r2SCAN gives GaTiTe (I4/mmm, No. 139) a theoretical density of 7.00 g cm⁻³, a cohesive energy of 3.80 eV atom⁻¹ and a DOS at EF of 0.33 per eV per atom. r2SCAN predicts that MgZr3Sb5 (P63/mcm, No. 193) has a theoretical density of 7.18 g cm⁻³, a ΔE vs. competing phases of 234 meV per atom, a cohesive energy of 3.95 eV atom⁻¹ and a DOS at EF of 0.61 per eV per atom. r²SCAN+rVV10 gives Sc3CNF2 (P21/m) a theoretical density of 3.91 g cm⁻³, a ΔE vs. competing phases of 19 meV per atom and a cohesive energy of 6.42 eV atom⁻¹. r2SCAN gives MoOs5Si4 (P4mm, No. 99) a theoretical density of 14.67 g cm⁻³, a ΔE vs. competing phases of 77 meV per atom, a cohesive energy of 6.74 eV atom⁻¹ and a DOS at EF of 0.41 per eV per atom. PBE predicts that KLi2S2 (I4/mmm, No. 139) has a theoretical density of 1.96 g cm⁻³, a ΔE vs. competing phases of 157 meV per atom and a cohesive energy of 3.08 eV atom⁻¹. PBEsol predicts that RbLuAgTe4 (P4/nmm, No. 129) has a theoretical density of 6.97 g cm⁻³ and a DOS at EF of 0.26 per eV per atom. Experiment gives Tm2O3 (cubic, Ia-3) a density of 8.83 g/cm³ (theoretical density). r2SCAN gives Tm2O3 (R-3c, No. 167) a theoretical density of 9.35 g cm⁻³. Experiment gives PtSn (P63/mmc) a density of 13.18 g/cm³ (niggliite, nickeline group). rev-vdW-DF2 predicts that NiAs-type PtSn (P63/mmc) has a theoretical density of 12.69 g cm⁻³ and a DOS at EF of 0.379 per eV per atom. r²SCAN+U+rVV10 gives NiMn12Cl21F5 (P1, No. 1) a theoretical density of 3.06 g cm⁻³ and a ΔE vs. competing phases of 34 meV per atom. r²SCAN+rVV10 predicts that Ni5Zr3Te6 (Cm, No. 8) has a theoretical density of 7.02 g cm⁻³, a cohesive energy of 4.74 eV atom⁻¹ and a DOS at EF of 0.232 per eV per atom. r2SCAN predicts that Mn4SnAs3 (Pmmn, No. 59) has a theoretical density of 6.45 g cm⁻³, a cohesive energy of 3.44 eV atom⁻¹ and a DOS at EF of 0.37 per eV per atom. r²SCAN+rVV10 gives TiRuP (P-62m, No. 189) a theoretical density of 7.34 g cm⁻³, a ΔE vs. competing phases of 12 meV per atom, a cohesive energy of 6.16 eV atom⁻¹ and a DOS at EF of 0.90 per eV per atom.